Relaxed structures from a DFT study of these cases:
- a Si dangling bond (backed by three N) with P in place of the Si near the interface of Si3N4 on the polar faces of GaN
- a Si dangling bond (backed by three N) near the interface of Si3N4 on the polar faces of GaN

They can include metastable forms and reference structures, such as a clean host or a free molecule. Learned potentials proposed many of the starting structures, and made any amorphous part.

A periodic cell (Ga75H20N146PSi49, charge +2), relaxed in r2SCAN:
291
Lattice="11.4786 0 0 -0.4415 11.4701 0 -0.2932 -0.2245 23.9293" pbc="T T T"
H 7.237 10.3 0.02
N 10.164 1.231 0.442
N 0.041 6.63 0.549
N 9.184 4.404 0.688
N 6.996 1.964 0.785
N 3.842 2.715 0.838
N 0.764 3.566 0.838
N 6.135 4.981 0.767
N 2.172 8.859 0.829
N 10.543 9.636 0.778
N 4.306 11.092 0.779
N 1.687 0.441 0.878
N 3.058 5.776 0.897
N 8.306 7.354 0.929
N 5.268 8.08 0.891
N 7.42 10.402 1.006
Ga 8.736 2.499 1.264
Ga 9.233 10.971 1.322
Ga 0.389 1.691 1.375
Ga 5.699 3.17 1.417
Ga 10.95 4.874 1.43
Ga 4.77 6.269 1.425
Ga 1.778 7.042 1.384
Ga 10.133 7.842 1.356
Ga 0.841 10.172 1.394
Ga 6.537 0.274 1.455
Ga 3.392 0.905 1.468
Ga 2.581 4.069 1.477
Ga 7.851 5.562 1.471
Ga 3.923 9.339 1.498
Ga 7.002 8.615 1.566
N 0.358 1.742 3.34
N 8.797 2.504 3.27
N 10.969 4.833 3.343
N 10.109 7.848 3.31
N 9.223 10.938 3.295
N 6.536 0.198 3.401
N 3.475 0.949 3.408
N 5.657 3.259 3.369
N 2.572 4.006 3.41
N 7.876 5.55 3.384
N 4.813 6.316 3.384
N 1.696 7.09 3.354
N 3.912 9.365 3.411
N 0.818 10.127 3.358
N 7.004 8.613 3.465
Ga 1.683 0.452 4.001
Ga 10.09 1.235 3.998
Ga 7.015 1.996 3.971
Ga 3.905 2.736 4.036
Ga 0.803 3.511 4.008
Ga 9.211 4.267 3.99
Ga 6.104 5.029 4.027
Ga 3.026 5.808 3.999
Ga -0.053 6.603 4.023
Ga 8.353 7.336 4.023
Ga 2.127 8.866 4.028
Ga 10.531 9.648 3.98
Ga 7.458 10.427 4.012
Ga 5.231 8.086 4.063
Ga 4.349 11.157 4.062
N 7.008 1.988 5.935
N 9.216 4.275 5.937
N 10.532 9.648 5.936
N 1.689 0.458 5.965
N 10.095 1.224 5.957
N 3.902 2.744 5.981
N 0.811 3.51 5.958
N 6.114 5.033 5.964
N 3.022 5.806 5.954
N -0.064 6.583 5.965
N 8.345 7.345 5.96
N 5.227 8.095 5.993
N 2.13 8.877 5.971
N 7.456 10.415 5.96
N 4.343 11.161 6.001
Ga 6.562 0.208 6.603
Ga 3.447 0.965 6.627
Ga 0.38 1.731 6.63
Ga 8.765 2.493 6.59
Ga 5.675 3.244 6.597
Ga 2.577 4.024 6.607
Ga 10.98 4.79 6.596
Ga 7.886 5.554 6.567
Ga 4.785 6.301 6.606
Ga 1.712 7.087 6.6
Ga 10.104 7.879 6.604
Ga 7.005 8.625 6.579
Ga 3.895 9.371 6.616
Ga 0.809 10.152 6.627
Ga 9.218 10.911 6.612
N 8.761 2.496 8.541
N 5.667 3.236 8.548
N 10.993 4.791 8.547
N 7.881 5.566 8.503
N 1.718 7.089 8.541
N 6.997 8.626 8.521
N 6.548 0.193 8.563
N 3.446 0.968 8.582
N 0.391 1.728 8.602
N 2.578 4.019 8.566
N 4.787 6.289 8.553
N 10.11 7.905 8.553
N 3.892 9.357 8.555
N 0.819 10.151 8.598
N 9.217 10.91 8.571
Ga 9.205 4.3 9.127
Ga -0.054 6.602 9.141
Ga 8.335 7.355 9.121
Ga 5.236 8.084 9.14
Ga 10.088 1.227 9.197
Ga 6.995 1.977 9.186
Ga 3.898 2.751 9.216
Ga 0.832 3.514 9.243
Ga 6.129 5.018 9.154
Ga 3.013 5.801 9.201
Ga 2.134 8.86 9.224
Ga 7.446 10.396 9.183
Ga 4.319 11.141 9.174
Ga 1.708 0.445 9.289
Ga 10.546 9.68 9.282
N 8.345 7.377 11.039
N 10.068 1.243 11.139
N 9.197 4.339 11.054
N 6.142 4.985 11.109
N -0.06 6.635 11.064
N 5.246 8.047 11.081
N 4.277 11.092 11.114
N 6.994 1.957 11.158
N 3.897 2.757 11.181
N 0.828 3.529 11.247
N 3.005 5.801 11.156
N 2.144 8.83 11.186
N 7.434 10.391 11.153
N 1.722 0.432 11.283
N 10.555 9.741 11.32
Ga 10.957 4.868 11.649
Ga 6.481 0.148 11.704
Ga 8.775 2.561 11.694
Ga 7.872 5.622 11.705
Ga 4.8 6.251 11.696
Ga 10.09 7.899 11.729
Ga 6.999 8.588 11.7
Ga 3.93 9.281 11.745
Ga 5.675 3.218 11.763
Ga 1.672 7.051 11.816
Ga 3.499 0.962 11.86
Ga 0.349 1.714 11.86
Ga 2.603 4.049 11.91
Ga 9.13 10.999 11.859
Ga 0.924 10.104 12.003
H 0.204 1.542 13.402
N 6.107 -0.036 13.537
H 3.835 1.137 13.456
N 8.939 2.946 13.55
N 10.782 5.197 13.589
N 8.07 5.773 13.63
N 5.009 6.094 13.601
N 9.991 7.812 13.634
N 6.978 8.28 13.597
N 4.05 8.669 13.748
N 2.966 4.263 13.819
N 1.401 7.105 13.756
N 9.029 -0.013 13.932
N 5.584 3.127 13.871
H -0.026 4.531 13.996
N 1.555 9.796 13.967
H 6.56 3.364 14.087
Si 9.138 4.565 14.076
Si 8.392 7.413 14.146
H 4.258 9.609 14.122
Si 5.489 7.61 14.192
Si -0.23 6.826 14.27
Si 4.589 4.635 14.36
Si 5.589 1.303 14.538
H 0.445 2.673 14.453
Si 2.381 8.328 14.486
H 9.327 10.959 14.475
Si 6.964 11.157 14.608
Si 8.828 1.703 14.703
N 0.544 3.407 15.164
N 7.246 1.356 15.264
Si 2.156 3.925 15.29
Si 0.886 10.587 15.256
N 1.518 0.799 15.5
N 9.187 4.328 15.749
N 10.662 10.642 15.685
N 4.65 0.463 15.894
N 10.086 1.839 15.912
N 3.339 2.759 15.875
N 5.686 7.636 15.905
N 8.461 7.839 15.862
N 6.586 10.162 15.923
N -0.401 6.781 16.032
N 4.728 4.825 16.091
Si 10.597 3.464 16.172
N 2.799 8.037 16.181
Si -0.111 0.806 16.274
Si 3.019 1.166 16.263
H 9.007 5.124 16.343
N 1.96 5.261 16.421
Si 7.029 8.574 16.432
Si 9.794 7.59 16.902
Si 4.375 7.929 16.901
N 1.278 10.028 16.907
Si 5.272 10.863 16.907
H 6.435 2.043 17.044
Si 4.565 3.338 16.98
Si 3.467 5.395 17.206
Si 0.5 5.76 17.161
Si -0.374 10.201 17.305
N 4.246 9.58 17.529
N 11.065 4.221 17.612
Si 2.507 9.169 17.602
N 5.713 2.346 17.707
N 2.6 1.345 17.919
N 10.293 8.912 17.95
N -0.155 0.325 18.006
N 9.375 6.446 18.137
N 4.077 6.696 18.105
N 7.088 8.762 18.143
N 6.863 0.114 18.165
N 3.522 3.992 18.2
H 2.016 0.618 18.306
H 8.764 2.151 18.578
N 0.595 6.745 18.601
P 7.904 6.007 18.743
Si 2.682 2.716 18.935
Si 7.378 10.358 18.876
Si 10.089 3.888 19.047
Si 5.927 1.266 19.143
N 9.618 2.224 19.13
N 8.361 4.502 19.33
N 2.115 8.842 19.338
Si 10.353 0.697 19.421
Si 10.582 6.503 19.416
N 8.98 10.674 19.509
Si 10.111 9.304 19.65
Si 6.51 8.116 19.691
Si 4.283 6.281 19.821
Si 1.613 7.266 19.944
N 4.997 -0.068 19.953
N 1.313 3.024 19.965
N 3.829 2.288 20.113
N 10.934 4.963 20.095
N 5.433 4.903 20.163
N 7.553 6.847 20.2
N 6.416 2.496 20.341
N 2.572 5.853 20.266
N 9.902 7.773 20.335
N 4.918 7.905 20.28
N 6.653 9.737 20.312
Si 7.104 4.07 20.437
N 2.147 0.314 20.497
Si 1.147 4.646 20.623
N -0.025 9.881 20.61
Si 1.725 10.058 20.581
Si 3.783 0.726 20.794
Si 4.9 3.361 20.758
Si 4.793 9.73 20.804
N 10.986 0.939 21.127
Si 1.132 1.588 21.051
H -0.384 10.7 21.12
Si 8.729 7.35 21.509
H 0.181 8.231 21.536
N 0.705 7.355 21.558
N 3.146 9.876 21.669
Si 7.255 10.089 21.917
N 8.368 0.271 22.157
N 7.369 4.32 22.168
N 0.795 4.82 22.331
N 8.176 8.714 22.316
N 4.522 3.631 22.412
N 9.568 6.014 22.372
N 5.535 10.141 22.401
N 4.082 0.934 22.468
Si 9.805 1.253 22.509
N 1.675 2.283 22.54
N 10.125 3.031 22.52
H 7.579 0.791 22.565
H 5.484 6.114 22.56
Si -0.141 6.229 22.671
Si 8.975 4.386 22.85
Si 0.381 3.341 23.049
Si 5.789 4.723 22.955
Si 4.059 10.824 22.963
Si 3.434 2.396 23.05
H 1.937 8.629 23.737
H 10.194 9.401 23.686
H 7.945 7.279 23.849
H 5.016 7.91 23.801

A periodic cell (Ga75H20N146PSi49, charge +1, net moment 1 μB), relaxed in r2SCAN:
291
Lattice="11.4786 0 0 -0.4415 11.4701 0 -0.2932 -0.2245 23.9293" pbc="T T T"
H 7.247 10.3 0.023
N 10.164 1.231 0.444
N 0.04 6.63 0.547
N 9.185 4.405 0.69
N 1.69 0.432 0.833
N 6.997 1.964 0.787
N 3.842 2.713 0.84
N 0.766 3.565 0.839
N 6.135 4.98 0.769
N 2.171 8.857 0.836
N 10.544 9.636 0.785
N 4.307 11.09 0.782
N 3.061 5.777 0.857
N 8.308 7.354 0.933
N 5.269 8.078 0.897
N 7.423 10.402 1.011
Ga 8.738 2.497 1.265
Ga 9.237 10.972 1.325
Ga 0.41 1.676 1.367
Ga 5.697 3.167 1.416
Ga 10.955 4.871 1.429
Ga 4.752 6.264 1.425
Ga 1.794 7.031 1.378
Ga 10.139 7.843 1.359
Ga 0.848 10.185 1.397
Ga 6.535 0.274 1.455
Ga 3.373 0.9 1.462
Ga 2.59 4.089 1.472
Ga 7.848 5.561 1.472
Ga 3.922 9.338 1.5
Ga 7.001 8.614 1.568
N 0.36 1.741 3.339
N 8.799 2.505 3.272
N 10.97 4.833 3.343
N 10.11 7.848 3.314
N 9.224 10.939 3.299
N 6.537 0.198 3.402
N 3.476 0.948 3.407
N 5.658 3.26 3.37
N 2.574 4.004 3.41
N 7.878 5.55 3.386
N 4.817 6.317 3.388
N 1.697 7.09 3.356
N 3.913 9.365 3.415
N 0.819 10.125 3.365
N 7.005 8.613 3.468
Ga 1.685 0.451 3.998
Ga 10.096 1.237 3.998
Ga 7.015 1.996 3.969
Ga 3.904 2.735 4.033
Ga 0.807 3.509 4.005
Ga 9.214 4.268 3.99
Ga 6.104 5.03 4.027
Ga 3.027 5.807 3.994
Ga -0.048 6.603 4.023
Ga 8.355 7.336 4.024
Ga 2.125 8.864 4.028
Ga 10.535 9.649 3.983
Ga 7.459 10.428 4.013
Ga 5.232 8.084 4.064
Ga 4.347 11.158 4.061
N 7.01 1.988 5.935
N 9.218 4.276 5.938
N 10.532 9.649 5.94
N 1.69 0.459 5.966
N 10.096 1.225 5.959
N 3.904 2.744 5.981
N 0.812 3.511 5.958
N 6.117 5.034 5.966
N 3.024 5.807 5.954
N -0.064 6.584 5.967
N 8.347 7.346 5.962
N 5.229 8.097 5.995
N 2.132 8.877 5.974
N 7.457 10.416 5.962
N 4.345 11.161 6.003
Ga 6.562 0.21 6.603
Ga 3.448 0.967 6.626
Ga 0.382 1.733 6.63
Ga 8.766 2.494 6.591
Ga 5.676 3.245 6.597
Ga 2.579 4.025 6.605
Ga 10.982 4.79 6.596
Ga 7.887 5.554 6.568
Ga 4.786 6.301 6.605
Ga 1.714 7.088 6.6
Ga 10.106 7.88 6.606
Ga 7.006 8.626 6.581
Ga 3.897 9.372 6.617
Ga 0.812 10.153 6.627
Ga 9.219 10.913 6.614
N 8.762 2.498 8.543
N 5.669 3.238 8.547
N 10.995 4.793 8.548
N 7.883 5.568 8.505
N 1.718 7.092 8.541
N 6.999 8.628 8.524
N 6.549 0.196 8.564
N 3.447 0.97 8.582
N 0.392 1.73 8.603
N 2.579 4.021 8.563
N 4.789 6.291 8.551
N 10.111 7.907 8.556
N 3.893 9.359 8.556
N 0.82 10.153 8.6
N 9.218 10.911 8.574
Ga 9.207 4.302 9.13
Ga -0.052 6.604 9.143
Ga 8.337 7.357 9.124
Ga 5.236 8.085 9.143
Ga 10.089 1.23 9.198
Ga 6.995 1.98 9.189
Ga 3.899 2.754 9.218
Ga 0.835 3.517 9.244
Ga 6.13 5.02 9.156
Ga 3.014 5.803 9.201
Ga 2.135 8.861 9.227
Ga 7.446 10.398 9.187
Ga 4.32 11.143 9.175
Ga 1.71 0.447 9.29
Ga 10.548 9.682 9.286
N 8.346 7.38 11.041
N 10.068 1.245 11.139
N 9.199 4.341 11.056
N 6.142 4.988 11.107
N 3.004 5.805 11.149
N -0.059 6.639 11.065
N 5.247 8.05 11.082
N 4.277 11.096 11.114
N 6.995 1.96 11.159
N 3.898 2.761 11.176
N 0.828 3.531 11.244
N 2.146 8.834 11.188
N 7.434 10.394 11.156
N 1.725 0.435 11.284
N 10.557 9.745 11.323
Ga 6.48 0.153 11.709
Ga 8.775 2.564 11.696
Ga 10.96 4.87 11.65
Ga 7.87 5.624 11.71
Ga 4.798 6.253 11.701
Ga 10.093 7.902 11.734
Ga 7 8.59 11.705
Ga 5.673 3.222 11.772
Ga 1.675 7.052 11.821
Ga 3.933 9.284 11.75
Ga 3.502 0.97 11.858
Ga 0.351 1.717 11.859
Ga 2.603 4.055 11.921
Ga 9.129 11.002 11.863
Ga 0.929 10.107 12.01
H 0.202 1.533 13.398
N 6.096 -0.035 13.538
H 3.846 1.145 13.458
N 8.944 2.947 13.552
N 10.789 5.2 13.59
N 8.077 5.772 13.631
N 5.01 6.097 13.599
N 9.993 7.821 13.638
N 6.981 8.28 13.601
N 2.95 4.269 13.8
N 1.397 7.122 13.752
N 4.055 8.674 13.751
N 9.019 -0.008 13.935
N 5.577 3.133 13.857
H -0.015 4.537 13.998
N 1.565 9.811 13.97
H 6.548 3.371 14.09
Si 9.144 4.568 14.074
Si 8.396 7.411 14.142
H 4.263 9.614 14.124
Si 5.491 7.603 14.191
Si 4.561 4.64 14.347
Si -0.225 6.834 14.264
H 0.444 2.661 14.448
Si 5.558 1.307 14.537
Si 2.381 8.333 14.484
H 9.315 10.961 14.479
Si 6.95 11.168 14.61
Si 8.817 1.708 14.707
N 0.55 3.394 15.158
N 7.231 1.364 15.262
Si 2.176 3.897 15.263
Si 0.886 10.59 15.258
N 1.508 0.799 15.507
N 9.196 4.328 15.747
N 10.66 10.635 15.689
N 3.362 2.726 15.85
N 4.641 0.438 15.899
N 10.08 1.836 15.916
N 5.69 7.631 15.908
N 8.462 7.84 15.863
N 6.584 10.166 15.924
N -0.401 6.782 16.031
N 4.718 4.817 16.083
Si 10.607 3.458 16.16
N 2.798 8.038 16.181
Si -0.116 0.802 16.276
Si 3.011 1.163 16.277
H 9.034 5.13 16.336
N 1.962 5.25 16.401
Si 7.028 8.58 16.424
Si 9.801 7.601 16.892
Si 4.373 7.92 16.9
N 1.281 10.028 16.91
Si 5.264 10.857 16.907
H 6.412 2.029 17.035
Si 4.543 3.324 16.97
Si 0.516 5.758 17.146
Si 3.464 5.379 17.197
Si -0.37 10.2 17.308
N 4.253 9.567 17.539
N 11.073 4.221 17.602
Si 2.512 9.166 17.601
N 5.704 2.344 17.706
N 2.59 1.341 17.928
N -0.162 0.321 18.008
N 10.298 8.909 17.953
N 9.379 6.445 18.13
N 4.081 6.683 18.101
N 7.092 8.752 18.142
N 6.861 0.11 18.166
N 3.51 3.99 18.199
H 2.049 0.599 18.346
H 8.775 2.155 18.567
N 0.606 6.745 18.593
P 7.985 6.005 18.83
Si 2.675 2.721 18.929
Si 7.376 10.356 18.873
Si 10.129 3.872 19.037
Si 5.925 1.268 19.139
N 9.623 2.223 19.127
N 8.36 4.497 19.34
N 2.115 8.842 19.341
Si 10.354 0.692 19.425
Si 10.605 6.513 19.42
N 8.977 10.671 19.512
Si 6.491 8.128 19.685
Si 10.11 9.302 19.654
Si 4.281 6.266 19.819
Si 1.622 7.265 19.946
N 4.987 -0.065 19.951
N 1.292 3.024 19.955
N 3.806 2.294 20.125
N 10.933 4.967 20.087
N 5.432 4.898 20.169
N 7.526 6.842 20.193
N 6.41 2.487 20.347
N 2.572 5.849 20.271
N 9.891 7.77 20.328
N 4.911 7.9 20.28
N 6.647 9.738 20.309
Si 7.082 4.059 20.449
N 2.143 0.311 20.507
Si 1.147 4.643 20.627
N -0.027 9.879 20.61
Si 1.722 10.058 20.587
Si 3.779 0.732 20.797
Si 4.888 3.358 20.758
Si 4.781 9.736 20.805
N 10.984 0.938 21.129
Si 1.131 1.591 21.053
H -0.382 10.702 21.116
N 0.702 7.352 21.55
Si 8.736 7.358 21.516
H 0.179 8.228 21.524
N 3.143 9.871 21.673
Si 7.248 10.089 21.916
N 8.367 0.267 22.157
N 7.369 4.321 22.169
N 0.784 4.821 22.327
N 8.168 8.713 22.313
N 4.521 3.632 22.413
N 9.563 6.015 22.367
N 5.53 10.142 22.399
N 4.082 0.934 22.471
Si 9.805 1.251 22.515
N 1.678 2.296 22.532
N 10.123 3.03 22.52
H 7.578 0.789 22.562
H 5.489 6.115 22.563
Si -0.14 6.23 22.672
Si 8.973 4.382 22.852
Si 5.782 4.722 22.958
Si 4.053 10.825 22.967
Si 3.431 2.398 23.053
Si 0.385 3.343 23.051
H 1.938 8.633 23.744
H 10.203 9.406 23.694
H 5.013 7.906 23.807
H 7.947 7.279 23.854

A periodic cell (Ga75H20N146PSi49), relaxed in r2SCAN:
291
Lattice="11.4786 0 0 -0.4415 11.4701 0 -0.2932 -0.2245 23.9293" pbc="T T T"
H 7.25 10.279 0.022
N 10.155 1.224 0.424
N 0.048 6.633 0.562
N 9.181 4.412 0.692
N 1.688 0.431 0.834
N 6.988 1.98 0.83
N 3.85 2.723 0.807
N 0.764 3.565 0.83
N 6.13 4.991 0.807
N 2.173 8.856 0.836
N 10.545 9.635 0.794
N 4.304 11.089 0.775
N 3.065 5.778 0.863
N 8.306 7.355 0.947
N 5.266 8.083 0.907
N 7.416 10.405 1.01
Ga 8.736 2.491 1.242
Ga 0.402 1.674 1.343
Ga 9.231 10.968 1.314
Ga 6.528 0.278 1.431
Ga 3.378 0.911 1.43
Ga 5.684 3.174 1.421
Ga 2.592 4.079 1.449
Ga 10.957 4.871 1.423
Ga 4.75 6.272 1.436
Ga 1.796 7.031 1.377
Ga 10.142 7.842 1.359
Ga 0.847 10.184 1.384
Ga 7.847 5.559 1.484
Ga 3.919 9.347 1.498
Ga 6.998 8.62 1.569
N 0.354 1.739 3.326
N 8.801 2.504 3.268
N 10.968 4.831 3.341
N 10.107 7.845 3.318
N 9.219 10.937 3.296
N 6.532 0.194 3.395
N 3.474 0.951 3.39
N 5.649 3.263 3.381
N 2.571 4 3.398
N 7.876 5.548 3.399
N 4.812 6.319 3.399
N 1.695 7.088 3.358
N 3.909 9.365 3.416
N 0.816 10.122 3.36
N 7.002 8.612 3.471
Ga 7.013 1.994 3.949
Ga 1.684 0.451 3.976
Ga 10.092 1.236 3.987
Ga 3.897 2.732 4.027
Ga 0.805 3.504 3.99
Ga 9.213 4.262 3.986
Ga 6.099 5.029 4.028
Ga 3.022 5.801 3.987
Ga -0.05 6.6 4.018
Ga 8.352 7.335 4.025
Ga 2.122 8.863 4.023
Ga 10.531 9.648 3.974
Ga 7.454 10.43 4.005
Ga 4.343 11.162 4.049
Ga 5.227 8.086 4.064
N 7.006 1.983 5.926
N 0.808 3.505 5.949
N 9.214 4.27 5.938
N 10.527 9.645 5.935
N 1.686 0.454 5.954
N 10.092 1.219 5.954
N 3.898 2.738 5.978
N 6.112 5.029 5.969
N 3.018 5.8 5.95
N -0.068 6.578 5.965
N 8.341 7.341 5.964
N 5.223 8.093 5.997
N 2.127 8.872 5.971
N 7.452 10.412 5.958
N 4.339 11.158 5.995
Ga 6.556 0.206 6.594
Ga 3.442 0.962 6.619
Ga 0.378 1.726 6.619
Ga 8.76 2.486 6.583
Ga 5.67 3.237 6.588
Ga 2.574 4.018 6.599
Ga 10.979 4.783 6.589
Ga 7.883 5.548 6.564
Ga 4.78 6.296 6.6
Ga 1.711 7.082 6.594
Ga 10.102 7.875 6.6
Ga 7.001 8.623 6.577
Ga 3.891 9.37 6.611
Ga 0.807 10.15 6.617
Ga 9.213 10.908 6.607
N 8.754 2.488 8.538
N 5.662 3.228 8.541
N 10.99 4.783 8.542
N 7.877 5.558 8.502
N 4.783 6.282 8.547
N 1.715 7.084 8.536
N 10.106 7.899 8.55
N 6.992 8.621 8.52
N 6.542 0.187 8.557
N 3.44 0.961 8.576
N 0.385 1.721 8.594
N 2.574 4.012 8.557
N 3.887 9.352 8.55
N 0.813 10.144 8.591
N 9.21 10.902 8.569
Ga 9.202 4.291 9.123
Ga -0.057 6.595 9.133
Ga 8.331 7.349 9.115
Ga 5.228 8.076 9.137
Ga 10.083 1.22 9.193
Ga 6.986 1.969 9.184
Ga 3.893 2.744 9.216
Ga 0.831 3.505 9.238
Ga 6.123 5.008 9.151
Ga 3.009 5.792 9.198
Ga 2.129 8.855 9.221
Ga 7.439 10.391 9.184
Ga 4.314 11.136 9.174
Ga 1.703 0.437 9.284
Ga 10.543 9.674 9.28
N 9.194 4.327 11.05
N 8.34 7.368 11.03
N 10.059 1.231 11.135
N 6.135 4.972 11.102
N 2.999 5.79 11.144
N -0.064 6.627 11.053
N 5.237 8.036 11.073
N 4.271 11.085 11.11
N 6.984 1.945 11.153
N 3.889 2.748 11.173
N 0.825 3.517 11.236
N 2.139 8.828 11.181
N 7.424 10.383 11.153
N 1.712 0.421 11.27
N 10.55 9.733 11.315
Ga 10.96 4.856 11.636
Ga 6.47 0.14 11.717
Ga 8.763 2.548 11.686
Ga 7.863 5.613 11.698
Ga 4.792 6.239 11.7
Ga 10.087 7.889 11.722
Ga 6.989 8.576 11.694
Ga 5.662 3.204 11.775
Ga 1.673 7.043 11.808
Ga 3.926 9.274 11.75
Ga 3.486 0.955 11.864
Ga 0.345 1.704 11.854
Ga 2.598 4.043 11.929
Ga 9.121 10.986 11.864
Ga 0.921 10.098 12.013
H 3.768 1.103 13.446
H 0.2 1.527 13.394
N 6.093 -0.049 13.548
N 8.92 2.924 13.543
N 10.795 5.179 13.574
N 8.082 5.757 13.614
N 5.005 6.079 13.595
N 9.991 7.803 13.623
N 6.971 8.259 13.582
N 1.396 7.117 13.73
N 4.047 8.664 13.744
N 2.94 4.256 13.808
N 9.021 -0.04 13.931
N 5.572 3.107 13.86
H -0.012 4.518 13.994
Si 9.147 4.544 14.043
N 1.548 9.809 13.97
H 6.544 3.352 14.085
Si 8.389 7.401 14.128
H 4.26 9.601 14.124
Si -0.219 6.819 14.244
Si 5.484 7.587 14.19
Si 4.555 4.623 14.353
H 0.439 2.657 14.47
Si 2.369 8.33 14.48
H 9.323 10.941 14.481
Si 5.583 1.289 14.575
Si 6.951 11.127 14.62
Si 8.819 1.677 14.697
N 0.547 3.389 15.178
N 7.246 1.331 15.268
Si 2.178 3.881 15.284
Si 0.893 10.605 15.267
N 1.521 0.812 15.524
N 9.209 4.351 15.723
N 10.667 10.657 15.693
N 8.462 7.841 15.84
N 4.642 0.421 15.9
N 10.075 1.839 15.892
N 3.375 2.726 15.864
N 5.68 7.608 15.904
N 6.582 10.119 15.925
N -0.387 6.775 16.004
N 4.722 4.81 16.079
Si 10.593 3.452 16.174
H 9.236 5.253 16.172
N 2.772 8.032 16.166
Si -0.111 0.826 16.276
Si 3.024 1.169 16.31
N 1.949 5.228 16.425
Si 7.022 8.538 16.461
Si 9.834 7.643 16.844
Si 4.352 7.904 16.887
N 1.285 10.048 16.918
Si 5.261 10.825 16.913
Si 4.573 3.315 16.989
H 6.47 2.047 17.077
Si 3.465 5.364 17.197
Si 0.5 5.746 17.166
Si -0.366 10.24 17.322
N 4.238 9.542 17.515
N 11.023 4.212 17.625
Si 2.503 9.161 17.605
N 5.713 2.313 17.713
N 10.303 8.927 17.927
N -0.173 0.372 18.009
N 2.62 1.367 17.959
N 9.37 6.452 18.036
N 6.842 0.024 18.148
N 4.046 6.684 18.084
N 3.552 4.002 18.211
P 7.949 5.705 18.156
N 7.106 8.669 18.187
H 2.095 0.626 18.398
N 0.538 6.747 18.597
Si 7.368 10.295 18.879
Si 2.751 2.743 18.987
Si 10.053 3.876 19.078
Si 5.968 1.189 19.154
N 9.541 2.245 19.184
N 8.322 4.597 19.308
N 2.091 8.84 19.332
Si 10.317 0.718 19.425
Si 10.512 6.487 19.406
H 8.569 2.268 19.541
N 8.973 10.673 19.475
Si 10.095 9.31 19.636
Si 4.223 6.276 19.804
Si 6.513 8.058 19.778
N 4.934 -0.165 19.915
Si 1.562 7.277 19.935
N 1.33 3.038 19.961
N 10.905 4.969 20.099
N 3.9 2.339 20.163
N 5.439 4.961 20.175
N 4.869 7.898 20.248
N 2.523 5.866 20.252
N 9.791 7.772 20.262
N 6.667 9.7 20.337
N 6.542 2.213 20.378
N 2.165 0.325 20.506
Si 1.134 4.651 20.615
Si 7.122 5.139 20.573
N 7.391 6.843 20.623
N -0.034 9.883 20.586
Si 1.729 10.066 20.59
Si 5.231 3.231 20.73
Si 3.816 0.754 20.767
Si 4.758 9.7 20.797
N 10.995 0.943 21.137
Si 1.144 1.598 21.051
H -0.399 10.7 21.1
N 0.658 7.375 21.541
H 0.142 8.256 21.522
Si 8.73 7.464 21.583
N 3.117 9.817 21.703
H 7.587 1 21.76
Si 7.267 10.157 21.926
N 8.345 0.355 22.061
N 7.36 4.505 22.19
N 0.781 4.84 22.323
N 4.678 3.548 22.391
N 9.578 6.076 22.401
N 8.325 8.894 22.373
N 5.525 10.12 22.394
N 4.077 0.902 22.458
Si 9.783 1.279 22.491
N 1.696 2.313 22.527
N 10.111 3.059 22.519
H 5.355 6.11 22.63
Si -0.14 6.249 22.672
Si 8.977 4.436 22.856
Si 4.042 10.8 22.949
Si 3.488 2.403 23
Si 0.393 3.354 23.037
Si 5.758 4.734 22.998
H 1.948 8.636 23.743
H 10.154 9.396 23.703
H 5.006 7.909 23.816
H 7.947 7.252 23.867
